First-principles data

(001)-oriented AuCuIn surface [I4/mmm, tetragonal], 6.8 Å slab / HSE06 / calculated band gap 0.00 eV
HfZrBi [I4mm], (110) surface, 13.2 Å film / TM / WF 3.83 eV
Ag3Pd2Pt [P-3m1, trigonal], neutral Ag on the Pt site (AgPt), simulation box of 36 atoms / LAK / D(E) averaged from about 0.4 eV below to about 0.4 eV above EF 0.515 states/eV per atom
Au2CuIn [I-4m2, tetragonal], Hg atom occupying an In lattice site (HgIn), 1-in-9 replacement / PBEsol / energy of substitution 0.57 eV
Al4N2PAs [P3m1], C substituting for As, 1 in 4 / r²SCAN+SOC / D(E) averaged from about 0.4 eV below to about 0.4 eV above EF 0.093 states/eV per atom
A15 V3Pt [Pm-3n], Mo substituting for V, 1 in 24 / r²SCAN+SOC / D(E) averaged from about 0.4 eV below to about 0.4 eV above EF 1.139 states/eV per atom
(001)-oriented MgNiSc surface [Cmcm, orthorhombic], 7.5 Å slab / HSEsol / calculated band gap 0.00 eV
(100)-oriented ordered AgTe0.5S0.5 surface [Cmc21, orthorhombic], 11.1 Å slab / r²SCAN+rVV10 / calculated minimum vertical band gap 0.601 eV
hexagonal BrHg2N, Cl atom occupying a Br lattice site (ClBr) (11-fold site), 1-in-8 replacement / HSE06 (remark: doubtful: two programs disagree under PBEsol) / calculated widest DOS gap near the Fermi level EF 2.096 eV / calculated electronic gap between occupied and empty levels 2.096 eV
PdNiCu2 [R-3m] / HISS / net magnetization 0.31 μB per atom
AlGa2Hf2 [Fdd2, orthorhombic] / HSE06 (remark: doubtful: it includes the strain energy of another functional's geometry) / formation energy -0.56 eV atom⁻¹
(100)-oriented IrO8V2W surface [Imm2, orthorhombic], 9.8 Å slab / HISS / maximum site-projected spin moment 1.625 μ_B